DFT results

tetragonal Sr₂Ni₃PdSb₄ (P-4m2, tetragonal)
functional: r²SCAN
interband contribution to ε2 at 0.5 eV: 59
interband contribution to ε2 at 0.75 eV: 41
interband contribution to ε2 at 1 eV: 25
interband contribution to ε2 at 1.25 eV: 18
interband contribution to ε2 at 1.5 eV: 12
interband contribution to ε2 at 2 eV: 7.9

orthorhombic Zr₃Ir (Cmcm, orthorhombic)
functional: r²SCAN
interband contribution to ε2 at 0.5 eV: 95
interband contribution to ε2 at 0.75 eV: 66
interband contribution to ε2 at 1 eV: 48
interband contribution to ε2 at 1.25 eV: 39
interband contribution to ε2 at 1.5 eV: 33
interband contribution to ε2 at 2 eV: 22

Nb3Ru3Ir2 (Pmmm)
functional: r²SCAN
interband contribution to ε2 at 3 eV: 30
interband contribution to ε2 at 5 eV: 14

WC-type VN
functional: r²SCAN
interband contribution to ε2 at 0.5 eV: 12
interband contribution to ε2 at 0.75 eV: 10
interband contribution to ε2 at 1 eV: 11
interband contribution to ε2 at 1.25 eV: 12
interband contribution to ε2 at 1.5 eV: 15
interband contribution to ε2 at 2 eV: 18

hexagonal Sc₃Mg₃PtSi₂ (P-62m, hexagonal)
functional: r²SCAN
interband contribution to ε2 at 0.5 eV: 29
interband contribution to ε2 at 0.75 eV: 32
interband contribution to ε2 at 1 eV: 32
interband contribution to ε2 at 1.25 eV: 21
interband contribution to ε2 at 1.5 eV: 26
interband contribution to ε2 at 2 eV: 15

tetragonal ZnInGa₆ (P4/mmm, tetragonal)
functional: r²SCAN
interband contribution to ε2 at 0.5 eV: 201
interband contribution to ε2 at 0.75 eV: 121
interband contribution to ε2 at 1 eV: 67
interband contribution to ε2 at 1.25 eV: 64
interband contribution to ε2 at 1.5 eV: 52
interband contribution to ε2 at 2 eV: 16

tetragonal Y₂ZrCu (P4/mmm, tetragonal)
functional: r²SCAN
interband contribution to ε2 at 3 eV: 9.9
interband contribution to ε2 at 5 eV: 5.7

ScNi4Pt (F-43m)
functional: r²SCAN
interband contribution to ε2 at 3 eV: 11
interband contribution to ε2 at 5 eV: 7.1